Calculated properties

Calculations on a neutral Se vacancy (4-fold site) in Co4PdSe8 (space group I-4m2) (26-atom cell) with PBEsol+DMFT yield a largest long-lived d-shell local moment in the paramagnetic state of 0.170 Bohr magnetons and a maximum instantaneous local moment of a d shell of 1.426 Bohr magnetons.
Calculations on Ni incorporated on the Mn sublattice (Ni_{Mn}) in MnFeAl4 intermetallic (space group P4/mmm) (1 out of 4) with PBEsol+DMFT yield a largest long-lived d-shell local moment in the paramagnetic state of 1.063 Bohr magnetons and a maximum instantaneous local moment of a d shell of 2.075 Bohr magnetons.
With PBEsol+DMFT, we obtain for a (1 0 0) slab of Hf2TiGa2 intermetallic (space group P4/mbm) (6.9 Å thick layer) a largest long-lived d-shell local moment in the paramagnetic state of 0.684 Bohr magnetons, a maximum instantaneous local moment of a d shell of 1.734 Bohr magnetons and a quasiparticle mass renormalisation of 1.294.
With PBEsol+DMFT, we obtain for a neutral Al interstitial (Al_{i}) in HfCrAlC (hafnium chromium aluminum carbide) (space group P-6m2) (32-atom supercell) a largest long-lived d-shell local moment in the paramagnetic state of 1.013 Bohr magnetons and a maximum instantaneous local moment of a d shell of 2.203 Bohr magnetons.
Calculations on a (1 0 0) slab of WCo2Pt intermetallic (space group I-4m2) (7.3 Å thick layer) with PBEsol+DMFT yield a largest long-lived d-shell local moment in the paramagnetic state of 1.436 Bohr magnetons, a maximum instantaneous local moment of a d shell of 1.824 Bohr magnetons and a quasiparticle mass renormalisation of 2.458.
With PBEsol+DMFT, we obtain for neutral Co on the Sn site (Co_{Sn}) in Zr6CoSn2 intermetallic (space group P-62m) (27-atom supercell) a largest long-lived d-shell local moment in the paramagnetic state of 0.366 Bohr magnetons and a maximum instantaneous local moment of a d shell of 1.516 Bohr magnetons.
With PBEsol+DMFT, we obtain for Sr2Rh4ZnSn3 intermetallic (space group P-4m2) a largest long-lived d-shell local moment in the paramagnetic state of 0.042 Bohr magnetons and a maximum instantaneous local moment of a d shell of 1.131 Bohr magnetons.
Calculations on a neutral Cr-on-Co antisite in MgCoCrS4 (space group Imma) (28-atom cell) with PBEsol+DMFT yield a largest long-lived d-shell local moment in the paramagnetic state of 3.077 Bohr magnetons and a maximum instantaneous local moment of a d shell of 3.290 Bohr magnetons.
Calculations on the (10-10) surface of MnCoGe (space group P63/mmc) (3.5 Å film) with PBEsol+DMFT yield a largest long-lived d-shell local moment in the paramagnetic state of 3.349 Bohr magnetons and a maximum instantaneous local moment of a d shell of 3.546 Bohr magnetons.
With PBEsol+DMFT, we obtain for a (1 0 1) slab of Cr2CoB2 (chromium cobalt boride) (space group P4/mbm) (5.2 Å thick layer) a largest long-lived d-shell local moment in the paramagnetic state of 4.005 Bohr magnetons and a maximum instantaneous local moment of a d shell of 4.151 Bohr magnetons.
With PBEsol+DMFT, we obtain for Lu incorporated on the Ti sublattice (Lu_{Ti}) (3-fold site) in TiO (titanium oxide) (space group P-62m) (1 out of 18) a largest long-lived d-shell local moment in the paramagnetic state of 0.050 Bohr magnetons and a maximum instantaneous local moment of a d shell of 1.488 Bohr magnetons.
Calculations on vanadium incorporated on the Hf sublattice (site 2 of 3) in Hf3ZrS7Se (space group Pm) (1 out of 6) with PBEsol+DMFT yield a largest long-lived d-shell local moment in the paramagnetic state of 1.115 Bohr magnetons and a maximum instantaneous local moment of a d shell of 1.897 Bohr magnetons.
Calculations on the (11-20) surface of Co2PdNi4 (space group R3m) (3.8 Å film) with PBEsol+DMFT yield a largest long-lived d-shell local moment in the paramagnetic state of 1.610 Bohr magnetons, a maximum instantaneous local moment of a d shell of 1.884 Bohr magnetons and a quasiparticle mass renormalisation of 4.091.
Calculations on W2VSnS8 (space group Cm) with PBEsol+DMFT yield a largest long-lived d-shell local moment in the paramagnetic state of 0.407 Bohr magnetons and a maximum instantaneous local moment of a d shell of 1.858 Bohr magnetons.
With PBEsol+DMFT, we obtain for HfCoNiZn intermetallic (space group F-43m) a largest long-lived d-shell local moment in the paramagnetic state of 0.372 Bohr magnetons, a maximum instantaneous local moment of a d shell of 1.426 Bohr magnetons and a quasiparticle mass renormalisation of 1.442.
Calculations on Mg4Co intermetallic (space group I4/m) with PBEsol+DMFT yield a largest long-lived d-shell local moment in the paramagnetic state of 0.255 Bohr magnetons and a maximum instantaneous local moment of a d shell of 1.285 Bohr magnetons.
With PBEsol+DMFT, we obtain for the (110) surface of VInF3 (space group C2/m) (11.1 Å film) a largest long-lived d-shell local moment in the paramagnetic state of 2.944 Bohr magnetons and a maximum instantaneous local moment of a d shell of 2.997 Bohr magnetons.
Calculations on Co2CuNiP2 (cobalt copper nickel phosphide) (space group P-4m2) with PBEsol+DMFT yield a largest long-lived d-shell local moment in the paramagnetic state of 0.109 Bohr magnetons, a maximum instantaneous local moment of a d shell of 1.381 Bohr magnetons and a quasiparticle mass renormalisation of 1.278.
Calculations on the (100) surface of Co2PtNi3Al6 (space group P2/m) (6.1 Å film) with PBEsol+DMFT yield a largest long-lived d-shell local moment in the paramagnetic state of 0.390 Bohr magnetons, a maximum instantaneous local moment of a d shell of 1.436 Bohr magnetons and a quasiparticle mass renormalisation of 1.438.
Calculations on vanadium incorporated on the Pb sublattice in PbSe2 (lead selenide) (space group I4/mcm) (doped with 25% vanadium) with PBEsol+DMFT yield a largest long-lived d-shell local moment in the paramagnetic state of 2.965 Bohr magnetons and a maximum instantaneous local moment of a d shell of 3.168 Bohr magnetons.
With PBEsol+DMFT, we obtain for a neutral Fe vacancy (V_{Fe}) in Mg2FeCo3 intermetallic (space group R-3m) (24-atom supercell) a largest long-lived d-shell local moment in the paramagnetic state of 1.896 Bohr magnetons and a maximum instantaneous local moment of a d shell of 2.366 Bohr magnetons.
With PBEsol+DMFT, we obtain for a (1 0 1) slab of CaLaCo4P4 (calcium lanthanum cobalt phosphide) (space group P4/mmm) (14.2 Å thick layer) a largest long-lived d-shell local moment in the paramagnetic state of 0.386 Bohr magnetons, a maximum instantaneous local moment of a d shell of 1.399 Bohr magnetons and a quasiparticle mass renormalisation of 1.450.
Calculations on MnRuIrGe (manganese ruthenium iridium germanide) (space group F-43m) with PBEsol+DMFT yield a largest long-lived d-shell local moment in the paramagnetic state of 3.618 Bohr magnetons and a maximum instantaneous local moment of a d shell of 3.771 Bohr magnetons.
Calculations on a (1 0 0) slab of ScRh2Si (scandium rhodium silicide) (space group I4/mmm) (4.1 Å thick layer) with PBEsol+DMFT yield a largest long-lived d-shell local moment in the paramagnetic state of 0.028 Bohr magnetons, a maximum instantaneous local moment of a d shell of 1.159 Bohr magnetons and a quasiparticle mass renormalisation of 1.072.
Calculations on Hf2ZrVS8 (hafnium zirconium vanadium sulfide) (space group P2/m) with PBEsol+DMFT yield a largest long-lived d-shell local moment in the paramagnetic state of 1.068 Bohr magnetons and a maximum instantaneous local moment of a d shell of 1.911 Bohr magnetons.
Calculations on the (111) surface of Pd2Ni6N (space group Fm-3m) (8.4 Å film) with PBEsol+DMFT yield a largest long-lived d-shell local moment in the paramagnetic state of 0.494 Bohr magnetons, a maximum instantaneous local moment of a d shell of 1.074 Bohr magnetons and a quasiparticle mass renormalisation of 2.306.
Calculations on Zr incorporated on the Hf sublattice (Zr_{Hf}) (site 2 of 2) in TiHf2NbO8 (titanium hafnium niobium oxide) (space group Pmm2) (1 out of 4) with PBEsol+DMFT yield a largest long-lived d-shell local moment in the paramagnetic state of 0.114 Bohr magnetons and a maximum instantaneous local moment of a d shell of 1.429 Bohr magnetons.
Calculations on Hf2Ta3Mo3C8 (hafnium tantalum molybdenum carbide) (space group P1) with PBEsol+DMFT yield a largest long-lived d-shell local moment in the paramagnetic state of 0.085 Bohr magnetons and a maximum instantaneous local moment of a d shell of 1.729 Bohr magnetons.
With PBEsol+DMFT, we obtain for Pd incorporated on the Ge sublattice (Pd_{Ge}) in orthorhombic CuGeO3 (doped with 25% palladium) (remark: not the ground state; doubtful: the run may have ended in a false, metastable or unconverged electronic or spin state) a largest long-lived d-shell local moment in the paramagnetic state of 0.940 Bohr magnetons and a maximum instantaneous local moment of a d shell of 1.147 Bohr magnetons.
With PBEsol+DMFT, we obtain for HgMnF6 (space group C2/m) a largest long-lived d-shell local moment in the paramagnetic state of 2.960 Bohr magnetons and a maximum instantaneous local moment of a d shell of 3.112 Bohr magnetons.
Calculations on a neutral O interstitial defect (O_{i}) in La2Ru3Co intermetallic (space group R-3m) (24-atom supercell) with PBEsol+DMFT yield a largest long-lived d-shell local moment in the paramagnetic state of 0.545 Bohr magnetons and a maximum instantaneous local moment of a d shell of 1.581 Bohr magnetons.
Calculations on Zn incorporated on the Fe sublattice (Zn_{Fe}) (next to 3 Co, 7 Fe and 4 Ga) in Fe4CoGa2 intermetallic (space group R-3m) (1 out of 16) with PBEsol+DMFT yield a largest long-lived d-shell local moment in the paramagnetic state of 2.131 Bohr magnetons and a maximum instantaneous local moment of a d shell of 2.496 Bohr magnetons.